Calculated properties

clean α-Al₂O₃(0001) surface, C atom (in C9H24HfN3; bonded to 3 H and N; one of 3 alike) of the adsorbed product of the step Hf(NEtMe)4 → Hf(NEtMe)3* + NEtMe*, coverage 0.73 per nm²
functional: r²SCAN ΔSCF on r²SCAN+rVV10 geometries
remark: not checked against measurements; the product may have lower forms
ΔBE(C 1s) relative to C bonded to 3 H and 1 N in Hf(NEtMe)4(g): -0.32 eV
C 1s core-level shift in the initial-state approximation, referenced to C bonded to 3 H and one N in the free Hf(NEtMe)4 molecule: 0.42 eV
relaxation contribution to the C 1s chemical shift, referenced to C bonded to 3 H and one N in the free Hf(NEtMe)4 molecule: -0.74 eV

α-cristobalite SiO₂(101) surface with 4.9 Si-CH₃ groups per nm², C atom (in C5H8O2; bonded to 2 C and O) of reacted acetylacetone (enol) (turned into C6H11O2 (with CH3 from the slab, on Si)), coverage 0.61 per nm²
functional: r²SCAN ΔSCF on r²SCAN+rVV10 geometries
remark: not checked against measurements; other products may be lower
C 1s core-level shift relative to C bonded to O and 2 C in gas-phase Hacac (heavy-atom neighbors at 1.25, 1.43 and 1.50 Å): -1.80 eV
initial-state part of the C 1s shift (relative to C bonded to O and 2 C in gaseous Hacac, 1.25, 1.43 and 1.50 Å from its heavy neighbours): -0.89 eV
final-state (screening) part of the C 1s shift (relative to C bonded to O and 2 C in gaseous Hacac, 1.25, 1.43 and 1.50 Å from its heavy neighbours): -0.91 eV